| Compound | Space group | Case | Method | Remark | Result |
|---|---|---|---|---|---|
| monoclinic Al4 As2 P1 Sb1 | Pm, #6 | uniaxial [001] strain of +0.8% | GFN1-xTB (tight binding) | - | volume 22.4 Å^3/atom |
| trigonal ordered Cd0.5Hg0.5Se | P3m1, #156 | - | PBE0 | - | theoretical smallest direct gap 0.926 eV |
| orthorhombic Ca2 Ge1 Zn1 | Fmmm, #69 | - | vdW-DF-cx | doubtful: it includes the strain energy of another functional's geometry | heat of formation -0.48 eV/atom |
| monoclinic Ba1 Cl1 P1 | Cc, #9 | -3% (001) biaxial strain | PET-OMAD-S (machine-learned potential) | - | strain energy 7.703 meV/atom; avg. in-plane stress (+ = tension) -1.399 GPa |